{"formula": "alpha-Al₂O₃", "case": "Cr on the Al site, charge -1, spin 2, about C1 symmetry, nucleus: Al with 6 O at 1.81 to 1.99 Å, 3.2 Å from the atom with the most spin", "xc": "hybrid DFT (HSE06)", "²⁷Al nuclear quadrupole coupling constant (NQCC) [MHz]": -3.43, "asymmetry parameter of the electric-field-gradient (EFG) tensor": 0.78, "Voronoi spin population of the atom [electrons]": 0.003, "s contribution to the site's PAW-sphere spin magnetisation [electrons]": 0.001, "atomic p spin population ρp (PAW sphere) [electrons]": 0.001, "Nd↑ − Nd↓ in the atom's PAW sphere [electrons]": 0.001}
{"formula": "wurtzite AlN", "sg": "#186", "case": "complex of a native N interstitial and Si on the Al site, charge -1, spin 1/2, about C1 symmetry, nucleus: Al with 4 N at 1.89 to 1.93 Å, 2.7 Å from the atom with the most spin", "xc": "PBEsol on HSE06 geometries", "remark": "this charge is never the stable one", "²⁷Al nuclear quadrupole coupling constant (NQCC) [MHz]": -1.85, "Voronoi spin population of the atom [electrons]": 0.079}
{"formula": "hexagonal La₂O₃", "case": "complex of Zr on the La site and Al on the La site, charge 0, spin 1/2, about Cs symmetry, nucleus: Al with 4 O at 1.78 to 1.84 Å, 1 Zr at 3.12 Å and 2 La at 3.23 Å, part of the defect, 3.12 Å from the atom with the most spin", "xc": "hybrid DFT (HSE06)", "remark": "this charge is never the stable one", "²⁷Al nuclear quadrupole coupling constant (NQCC) [MHz]": 10.1, "asymmetry parameter of the electric-field-gradient (EFG) tensor": 0.17, "Voronoi spin population of the atom [electrons]": 0.009, "s contribution to the site's PAW-sphere spin magnetisation [electrons]": 0.005, "atomic p spin population ρp (PAW sphere) [electrons]": 0.001, "Nd↑ − Nd↓ in the atom's PAW sphere [electrons]": 0.002}